DFT results

crystal & case & functional & remark & result \\
\hline
an isolated pair of neutral Li and Cs atoms & lowest electronic state found, spin-unrestricted & scalar-relativistic ωB97M-V & unlike r2SCAN's & net unpaired electron count at an internuclear distance of 1.3 Å 0.00; net unpaired electron count at an internuclear distance of 1.4 Å 0.00; net unpaired electron count at an internuclear distance of 1.5 Å 0.00; net unpaired electron count at an internuclear distance of 1.6 Å 0.00; net unpaired electron count at an internuclear distance of 1.8 Å 0.00; net unpaired electron count at an internuclear distance of 2 Å 0.00 \\
sulfur–iodine neutral-atom pair in isolation & for the lowest-energy unrestricted determinant found & scalar-relativistic MP2 & unlike r2SCAN's & net unpaired electron count at an internuclear distance of 0.9 Å 1 \\
hydrogen–antimony neutral-atom pair in isolation & for the lowest-energy unrestricted determinant found & scalar-relativistic r2SCAN & - & net unpaired electron count at an internuclear distance of 0.05 Å 2; net unpaired electron count at an internuclear distance of 0.07 Å 2; net unpaired electron count at an internuclear distance of 0.1 Å 2; net unpaired electron count at an internuclear distance of 0.125 Å 2; net unpaired electron count at an internuclear distance of 0.15 Å 2; net unpaired electron count at an internuclear distance of 0.2 Å 2 \\
an isolated pair of neutral Ge and Sb atoms & lowest electronic state found, spin-unrestricted & scalar-relativistic ωB97M-V & unlike r2SCAN's & net unpaired electron count at an internuclear distance of 0.5 Å 1 \\
titanium–zinc neutral-atom pair in isolation & for the lowest-energy unrestricted determinant found & scalar-relativistic r2SCAN & - & net unpaired electron count at an internuclear distance of 0.2 Å 2; net unpaired electron count at an internuclear distance of 0.25 Å 4; net unpaired electron count at an internuclear distance of 0.3 Å 4; net unpaired electron count at an internuclear distance of 0.35 Å 2; net unpaired electron count at an internuclear distance of 0.4 Å 2; net unpaired electron count at an internuclear distance of 0.45 Å 0.00 \\
tantalum–bismuth neutral-atom pair in isolation & for the lowest-energy unrestricted determinant found & scalar-relativistic ωB97M-V & unlike r2SCAN's & net unpaired electron count at an internuclear distance of 2.2 Å 0.00 \\
an isolated pair of neutral Y and La atoms & lowest electronic state found, spin-unrestricted & scalar-relativistic Hartree-Fock & unlike r2SCAN's & net unpaired electron count at an internuclear distance of 0.45 Å 2; net unpaired electron count at an internuclear distance of 2 Å 6; net unpaired electron count at an internuclear distance of 2.2 Å 6; net unpaired electron count at an internuclear distance of 2.4 Å 6 \\
sodium–antimony neutral-atom pair in isolation & for the lowest-energy unrestricted determinant found & scalar-relativistic r2SCAN & - & net unpaired electron count at an internuclear distance of 0.5 Å 0.00; net unpaired electron count at an internuclear distance of 0.6 Å 0.00; net unpaired electron count at an internuclear distance of 0.7 Å 0.00; net unpaired electron count at an internuclear distance of 0.8 Å 0.00; net unpaired electron count at an internuclear distance of 0.9 Å 0.00; net unpaired electron count at an internuclear distance of 1 Å 0.00 \\
magnesium–tin neutral-atom pair in isolation & for the lowest-energy unrestricted determinant found & scalar-relativistic r2SCAN & - & net unpaired electron count at an internuclear distance of 1.2 Å 2; net unpaired electron count at an internuclear distance of 1.3 Å 2; net unpaired electron count at an internuclear distance of 1.4 Å 2; net unpaired electron count at an internuclear distance of 1.5 Å 2; net unpaired electron count at an internuclear distance of 1.6 Å 2; net unpaired electron count at an internuclear distance of 1.8 Å 2 \\
chromium–tin neutral-atom pair in isolation & for the lowest-energy unrestricted determinant found & scalar-relativistic CCSD(T) & unlike r2SCAN's & net unpaired electron count at an internuclear distance of 1.4 Å 2 \\
rubidium–palladium neutral-atom pair in isolation & for the lowest-energy unrestricted determinant found & scalar-relativistic r2SCAN & - & net unpaired electron count at an internuclear distance of 2.4 Å 1 \\
an isolated pair of neutral Sc and Ta atoms & lowest electronic state found, spin-unrestricted & scalar-relativistic CCSD(T) & unlike r2SCAN's & net unpaired electron count at an internuclear distance of 1.3 Å 2; net unpaired electron count at an internuclear distance of 1.4 Å 2; net unpaired electron count at an internuclear distance of 1.5 Å 2; net unpaired electron count at an internuclear distance of 1.6 Å 2; net unpaired electron count at an internuclear distance of 2.2 Å 6 \\
an isolated pair of neutral K and I atoms & lowest electronic state found, spin-unrestricted & scalar-relativistic r2SCAN & spin-contaminated, so the true ground state's may differ & net unpaired electron count at an internuclear distance of 0.3 Å 2 \\
cobalt–tin neutral-atom pair in isolation & for the lowest-energy unrestricted determinant found & scalar-relativistic r2SCAN & - & net unpaired electron count at an internuclear distance of 0.7 Å 3; net unpaired electron count at an internuclear distance of 0.8 Å 3; net unpaired electron count at an internuclear distance of 0.9 Å 3; net unpaired electron count at an internuclear distance of 1 Å 3; net unpaired electron count at an internuclear distance of 1.1 Å 3; net unpaired electron count at an internuclear distance of 1.2 Å 1 \\
neon–platinum neutral-atom pair in isolation & for the lowest-energy unrestricted determinant found & scalar-relativistic r2SCAN & - & net unpaired electron count at an internuclear distance of 0.6 Å 0.00; net unpaired electron count at an internuclear distance of 0.9 Å 0.00; net unpaired electron count at an internuclear distance of 1 Å 0.00; net unpaired electron count at an internuclear distance of 1.1 Å 0.00; net unpaired electron count at an internuclear distance of 1.2 Å 0.00; net unpaired electron count at an internuclear distance of 1.3 Å 0.00 \\
rhodium–lead neutral-atom pair in isolation & for the lowest-energy unrestricted determinant found & scalar-relativistic r2SCAN & - & net unpaired electron count at an internuclear distance of 0.4 Å 1; net unpaired electron count at an internuclear distance of 0.45 Å 1; net unpaired electron count at an internuclear distance of 0.6 Å 1; net unpaired electron count at an internuclear distance of 0.7 Å 1; net unpaired electron count at an internuclear distance of 0.8 Å 1; net unpaired electron count at an internuclear distance of 0.9 Å 1 \\
sulfur–nickel neutral-atom pair in isolation & for the lowest-energy unrestricted determinant found & scalar-relativistic r2SCAN & - & net unpaired electron count at an internuclear distance of 0.25 Å 0.00; net unpaired electron count at an internuclear distance of 0.3 Å 4; net unpaired electron count at an internuclear distance of 0.35 Å 0.00; net unpaired electron count at an internuclear distance of 0.4 Å 0.00; net unpaired electron count at an internuclear distance of 0.45 Å 0.00; net unpaired electron count at an internuclear distance of 0.5 Å 0.00 \\
fluorine–argon neutral-atom pair in isolation & for the lowest-energy unrestricted determinant found & scalar-relativistic Hartree-Fock & unlike r2SCAN's & net unpaired electron count at an internuclear distance of 0.1 Å 3; net unpaired electron count at an internuclear distance of 0.15 Å 1; net unpaired electron count at an internuclear distance of 0.2 Å 1; net unpaired electron count at an internuclear distance of 0.25 Å 1; net unpaired electron count at an internuclear distance of 0.4 Å 3 \\
palladium–silver neutral-atom pair in isolation & for the lowest-energy unrestricted determinant found & scalar-relativistic r2SCAN & - & net unpaired electron count at an internuclear distance of 0.8 Å 1; net unpaired electron count at an internuclear distance of 0.9 Å 1; net unpaired electron count at an internuclear distance of 1 Å 5; net unpaired electron count at an internuclear distance of 1.1 Å 5; net unpaired electron count at an internuclear distance of 1.3 Å 1; net unpaired electron count at an internuclear distance of 1.4 Å 1 \\
an isolated pair of neutral Na and Bi atoms & lowest electronic state found, spin-unrestricted & scalar-relativistic MP2 & unlike r2SCAN's & net unpaired electron count at an internuclear distance of 1.6 Å 0.00 \\
cesium–lutetium neutral-atom pair in isolation & for the lowest-energy unrestricted determinant found & scalar-relativistic r2SCAN & - & net unpaired electron count at an internuclear distance of 0.4 Å 2; net unpaired electron count at an internuclear distance of 0.6 Å 2; net unpaired electron count at an internuclear distance of 0.7 Å 0.00; net unpaired electron count at an internuclear distance of 0.8 Å 0.00; net unpaired electron count at an internuclear distance of 0.9 Å 0.00; net unpaired electron count at an internuclear distance of 1 Å 0.00 \\
lithium–rhenium neutral-atom pair in isolation & for the lowest-energy unrestricted determinant found & scalar-relativistic r2SCAN & spin-contaminated, so the true ground state's may differ & net unpaired electron count at an internuclear distance of 0.9 Å 0.00; net unpaired electron count at an internuclear distance of 1 Å 0.00; net unpaired electron count at an internuclear distance of 1.4 Å 2; net unpaired electron count at an internuclear distance of 1.5 Å 2 \\
silver–lanthanum neutral-atom pair in isolation & for the lowest-energy unrestricted determinant found & scalar-relativistic r2SCAN & - & net unpaired electron count at an internuclear distance of 0.9 Å 2; net unpaired electron count at an internuclear distance of 1 Å 2; net unpaired electron count at an internuclear distance of 1.1 Å 2; net unpaired electron count at an internuclear distance of 1.2 Å 2; net unpaired electron count at an internuclear distance of 1.3 Å 2; net unpaired electron count at an internuclear distance of 1.4 Å 2 \\
an isolated pair of neutral Ba and Os atoms & lowest electronic state found, spin-unrestricted & scalar-relativistic MP2 & unlike r2SCAN's & net unpaired electron count at an internuclear distance of 0.8 Å 2; net unpaired electron count at an internuclear distance of 2 Å 0.00 \\
cobalt–rubidium neutral-atom pair in isolation & for the lowest-energy unrestricted determinant found & scalar-relativistic Hartree-Fock & unlike r2SCAN's & net unpaired electron count at an internuclear distance of 1.3 Å 2; net unpaired electron count at an internuclear distance of 1.4 Å 2; net unpaired electron count at an internuclear distance of 1.5 Å 2; net unpaired electron count at an internuclear distance of 1.6 Å 2 \\
rubidium–iridium neutral-atom pair in isolation & for the lowest-energy unrestricted determinant found & scalar-relativistic MP2 & unlike r2SCAN's & net unpaired electron count at an internuclear distance of 2 Å 0.00 \\
an isolated pair of neutral Xe and La atoms & lowest electronic state found, spin-unrestricted & scalar-relativistic CCSD(T) & unlike r2SCAN's & net unpaired electron count at an internuclear distance of 3 Å 1; net unpaired electron count at an internuclear distance of 3.25 Å 1; net unpaired electron count at an internuclear distance of 3.5 Å 1; net unpaired electron count at an internuclear distance of 3.75 Å 1 \\
magnesium–bismuth neutral-atom pair in isolation & for the lowest-energy unrestricted determinant found & scalar-relativistic r2SCAN & - & net unpaired electron count at an internuclear distance of 1.2 Å 1; net unpaired electron count at an internuclear distance of 1.3 Å 1; net unpaired electron count at an internuclear distance of 1.4 Å 1; net unpaired electron count at an internuclear distance of 1.5 Å 1; net unpaired electron count at an internuclear distance of 1.6 Å 1; net unpaired electron count at an internuclear distance of 1.8 Å 1 \\
an isolated pair of neutral B and Ne atoms & lowest electronic state found, spin-unrestricted & scalar-relativistic CCSD(T) & less sure, as one determinant describes the pair poorly; unlike r2SCAN's & net unpaired electron count at an internuclear distance of 0.35 Å 1 \\
an isolated pair of neutral S and Tc atoms & lowest electronic state found, spin-unrestricted & scalar-relativistic PBE0 & unlike r2SCAN's & net unpaired electron count at an internuclear distance of 1.6 Å 1 \\
calcium–lanthanum neutral-atom pair in isolation & for the lowest-energy unrestricted determinant found & scalar-relativistic Hartree-Fock & unlike r2SCAN's & net unpaired electron count at an internuclear distance of 0.4 Å 3; net unpaired electron count at an internuclear distance of 0.45 Å 3; net unpaired electron count at an internuclear distance of 1.5 Å 5 \\
selenium–rhenium neutral-atom pair in isolation & for the lowest-energy unrestricted determinant found & scalar-relativistic Hartree-Fock & unlike r2SCAN's & net unpaired electron count at an internuclear distance of 1.8 Å 5 \\